Computed values

SiC in F-43m, Ni on Si's site at the C core of the Lomer edge dislocation, Burgers vector 1/2⟨110⟩, line along ⟨110⟩, glide plane (001), core structure: 5/7 ring, one defect per 12.3 Å of line
functional: dielectric-dependent r²SCAN hybrid on r²SCAN geometries
remark: the same calculation in r2SCAN missed its lab check in Si; the crystal between the cell's cores is strongly sheared
defect–dislocation interaction energy at defect charge q = -1, with attraction counted as positive: 1.13 eV

Si in Fd-3m, interstitial Ca at the perfect screw dislocation, Burgers vector 1/2⟨110⟩, line along ⟨110⟩, core structure: glide set, reconstructed with a double period, one defect per 15.4 Å of line
functional: r2SCAN
remark: this method missed its lab check
defect–dislocation binding energy at E_F = E_V + 0.21 eV, positive for attraction: 2.11 eV
defect–dislocation binding energy at E_F = E_V + 0.57 eV, positive for attraction: 2.61 eV